Simulation summary

compound; space group; system; observed; method; remark; result
w-BN; P63mc, No. 186; pressure: 5 GPa; "BN (cubic, F-43m) at ambient pressure: shear modulus = 405 GPa (polycrystal, 298 K); BN (α, P63/mmc) at ambient pressure: Young's modulus = 33.73 GPa (ceramic, 298 K, hot-pressed, perpendicular to pressing direction)"; PBEsol; -; "hole mass (harmonic mean over directions) 0.695 m_e; shear modulus (Hill average) 397.4 GPa; Young's modulus (Hill average) 897.5 GPa; elastic constant C11 980.3 GPa; elastic constant C12 153.1 GPa"
rock-salt SrS; Fm-3m, No. 225; ε_[001] = +1%, uniaxial; -; PW91; -; hole mass (harmonic mean over directions) 0.524 m_e
ordered K0.75Li0.25Br; Pm-3m, No. 221; -; -; r2SCAN; -; hole mass (harmonic mean over directions) 1.299 m_e
AlBN2; P-4m2; +1.5% shear strain between [001] and [100]; -; PBE; doubtful; hole mass (harmonic mean over directions) 0.903 m_e
zinc-blende AlP; -; pressure: 1.5 GPa; -; PBE; -; hole mass (harmonic mean over directions) 0.356 m_e
ordered Sc0.5In0.5N; R-3m, No. 166; -; -; LDA; -; "hole mass (harmonic mean over directions) 0.398 m_e; shear modulus (Hill average) 117.2 GPa; Young's modulus (Hill average) 296.7 GPa; elastic constant C11 413.0 GPa; elastic constant C12 124.5 GPa"
CaF2; Fm-3m; -1.5% biaxial strain in the (001) plane, other dimensions held; -; PBEsol; -; "hole mass (harmonic mean over directions) 1.833 m_e; energy relative to the unstrained cell 5.137 meV/atom; mean in-plane stress, positive in tension -3.441 GPa"
CdPbF4; P4/mmm, No. 123; -; -; PBEsol; -; "hole mass (harmonic mean over directions) 2.265 m_e; shear modulus (Hill average) 24.87 GPa; Young's modulus (Hill average) 68.43 GPa; highest zone-centre vibration of the computed cell 368.2 cm⁻¹; Poisson's ratio (Hill average) 0.376; longitudinal speed of sound in a polycrystal 4.126 km/s"
ScInAlN3; P3m1; -; -; r2SCAN; doubtful; hole mass (harmonic mean over directions) 0.691 m_e
tetragonal LiInO2; -; +2% equibiaxial strain in (001), other strain components zero; -; PBEsol; doubtful; hole mass (harmonic mean over directions) 1.484 m_e
layered rock-salt NaInO2; -; lattice parameters set to CuInO2 values; -; TPSS; doubtful; hole mass (harmonic mean over directions) 1.697 m_e
rutile SnO2; P42/mnm, No. 136; +2.25% equibiaxial strain in (001), other strain components zero; -; LDA; -; "hole mass (harmonic mean over directions) 1.508 m_e; energy relative to the unstrained cell 13.94 meV/atom; mean in-plane stress, positive in tension 7.946 GPa"
Na2BeO2; I4/mmm, No. 139; -; -; PBEsol; doubtful; hole mass (harmonic mean over directions) 2.133 m_e
cubic Rb2Se; -; +2.4% equibiaxial strain in (001), other strain components zero; -; PBEsol; doubtful; hole mass (harmonic mean over directions) 2.471 m_e
zircon-type LuAsO4; -; -; -; LDA; doubtful; hole mass (harmonic mean over directions) 2.327 m_e
ferroelectric LiNbO3; -; pressure: 16 GPa; -; AM05; doubtful; hole mass (harmonic mean over directions) 1.549 m_e